Computed values

According to hybrid DFT (HSE06), O interstitial near the amorphous HfO$_2$/amorphous InGa$_3$Zn$_2$O$_8$ interface (1.1 Å deep in a-InGa$_3$Zn$_2$O$_8$ from interface 1, 1 Hf + 1 O bonded in charge state +2, 1 Ga + 1 Hf + 1 In bonded in charge state -2) (remark: one site in one model; a metastable level; the glass itself may hold the carrier; includes a wider rearrangement of the stack; not converged with the cell's size; this method missed its lab check) has a defect level (0/-1) above E$_V$ of a-InGa$_3$Zn$_2$O$_8$ of 2.30 eV, a thermodynamic transition level (0/-1), energy below the conduction band minimum of amorphous InGa$_3$Zn$_2$O$_8$ of 0.56 eV, a defect level (0/-1) above E$_V$ of a-HfO$_2$ of 1.77 eV and a thermodynamic transition level (0/-1), energy below the conduction band minimum of amorphous HfO$_2$ of 3.78 eV.